Compound, Symmetry, System, Theory, Result
KRbS3, Cmc21, "(100) surface plane, t_film = 7.4 Å", DFT-r2SCAN, avg. NN distance rNN 2.512 Å; height difference between the highest and lowest nuclei in the film 6.811 Å; separation of the closest pair of atoms 2.058 Å
MgZnO2, Pmn21, "(100) surface, 6.5 Å film", DFT-PBEsol, avg. NN distance rNN 1.908 Å; height difference between the highest and lowest nuclei in the film 4.962 Å; separation of the closest pair of atoms 1.870 Å
Bi2NiPd, P-3m1, "(10-10) surface plane, t_film = 7.4 Å", DFT-PBE, avg. NN distance rNN 2.697 Å; height difference between the highest and lowest nuclei in the film 5.884 Å; separation of the closest pair of atoms 2.692 Å
SnCu2Ag, Pmn21, "(100) surface plane, t_film = 6.7 Å", DFT-PBEsol, avg. NN distance rNN 2.669 Å; height difference between the highest and lowest nuclei in the film 4.879 Å; separation of the closest pair of atoms 2.618 Å
PtPdS2, -, "(100) slab, thickness ≈ 9 Å, indexed as {101} in the underlying tetragonal cell, Te substituted for the outermost S", DFT-PBE, avg. NN distance rNN 2.366 Å; thickness between the outermost atoms 8.683 Å; substituent–host NN distance in the slab 2.574 Å
BaCuF4, Cmc21, "(010) surface, 14.3 Å film", DFT-PBEsol, avg. NN distance rNN 2.082 Å; height difference between the highest and lowest nuclei in the film 12.64 Å; separation of the closest pair of atoms 1.907 Å
ScN, -, "(001) slab, ca. 11 Å thick, outermost scandium exchanged for yttrium", DFT-PBE, avg. NN distance rNN 2.252 Å; thickness between the outermost atoms 9.247 Å; substituent–host NN distance in the slab 2.258 Å
ordered MgS0.5Se0.5, R3m, "(11-20) surface plane, t_film = 10.1 Å", DFT (LDA), avg. NN distance rNN 2.415 Å; height difference between the highest and lowest nuclei in the film 8.609 Å; separation of the closest pair of atoms 2.341 Å
Al5Mg, -, "(010) slab, parent-cubic {110} orientation, thickness of about 7 Å, with replacement of the outermost aluminum by indium", DFT-PBEsol, avg. NN distance rNN 2.835 Å; thickness between the outermost atoms 6.526 Å; substituent–host NN distance in the slab 2.785 Å
α-Rh2O3, -, "(0001) surface plane, t_film = 7.0 Å", DFT-PBE, avg. NN distance rNN 1.994 Å; height difference between the highest and lowest nuclei in the film 5.753 Å; separation of the closest pair of atoms 1.938 Å
MoW2S6, Cm, "2D slab, number of layers: 2", PBE+D3(BJ), avg. NN distance rNN 2.404 Å; thickness between the outermost atoms 9.202 Å; mean interlayer spacing ⟨d⟩ 6.054 Å
AlP, -, 2D slab, DFT-PBEsol, avg. NN distance rNN 2.263 Å; thickness between the outermost atoms 0.000 Å; average distance from P to its 3 nearest neighbors 2.263 Å